Calculated properties

With DFT-r2SCAN, we obtain for Ba$_5$Sc$_6$O$_{14}$ (barium scandium oxide) in Cmc2$_1$ a computed band gap of 4.2 eV. With DFT-r2SCAN, we obtain for GdFe$_2$GeP in I4mm a computed band gap of 0.0 eV. With DFT-r2SCAN, we obtain for FePdSi (iron palladium silicide) in P4/nmm a computed band gap of 0.0 eV. Calculations on SrYNpO$_6$ (strontium yttrium neptunium oxide) in P$\bar{3}$1c with DFT-HSE06 yield a computed band gap of 3.2 eV. Calculations on Li6CoBr6Cl2 in R-3m with DFT-HSE06 yield a computed band gap of 3.8 eV. Calculations on CoGeS in P2$_1$/c with DFT-HSE06 yield a computed band gap of 0.4 eV. Calculations on Cs$_3$Y$_2$PaS$_6$ (cesium yttrium protactinium sulfide) in C2/m with DFT-HSE06 yield a computed band gap of 0.0 eV. With DFT-r2SCAN, we obtain for Ag$_2$AuBi intermetallic in Cmcm a computed band gap of 0.0 eV. With DFT-HSE06, we obtain for orthorhombic Mo$_9$Se$_{11}$ a computed band gap of 0.0 eV. Calculations on Ca$_2$LuWO$_6$ (calcium lutetium tungsten oxide) in C2/m with r2SCAN+U yield a computed band gap of 1.5 eV. With r2SCAN+rVV10, we obtain for Ba$_7$I$_2$Cl$_{12}$ in P$\bar{6}$ a computed band gap of 4.7 eV. With DFT-HSE06, we obtain for Zr$_2$SeS$_3$ in C2/m a computed band gap of 1.3 eV. Calculations on C$_{18}$H$_{14}$ClF$_3$O$_2$ in P2$_1$ with DFT-HSE06 yield a computed band gap of 4.5 eV. Calculations on Ra$_2$CdRuO$_6$ (radium cadmium ruthenium oxide) in Fm$\bar{3}$m with DFT-HSE06 yield a computed band gap of 1.0 eV. Calculations on Cs$_2$AgRuCl$_6$ (cesium silver ruthenium chloride) in Fm$\bar{3}$m with DFT-HSE06 yield a computed band gap of 2.1 eV. Calculations on Fe$_3$Sn$_2$S$_2$ (iron tin sulfide) in R$\bar{3}$m with DFT-HSE06 yield a computed band gap of 0.0 eV. With DFT-HSE06, we obtain for K$_2$MnGeF$_6$ in R$\bar{3}$ a computed band gap of 4.7 eV. Calculations on K$_2$CaVCl$_6$ (potassium calcium vanadium chloride) in Fm$\bar{3}$m with DFT-HSE06 yield a computed band gap of 4.2 eV. Calculations on Eu$_6$TeO$_{12}$ in R$\bar{3}$ with DFT-HSE06 yield a computed band gap of 3.2 eV. With DFT-HSE06, we obtain for Sc$_2$Cr$_2$O$_7$ (scandium chromium oxide) in C2/m a computed band gap of 3.4 eV. Calculations on barium titanium germanate in P4bm with DFT-HSE06 yield a computed band gap of 5.6 eV. With DFT-HSE06, we obtain for Y2CoPdO6 in P21/c a computed band gap of 2.4 eV. With r2SCAN+U, we obtain for CuCo(SO$_4$)$_2$ in P2$_1$/c a computed band gap of 1.4 eV. Calculations on K$_2$ThS$_3$ (potassium thorium sulfide) in C2/m with DFT-HSE06 yield a computed band gap of 4.0 eV.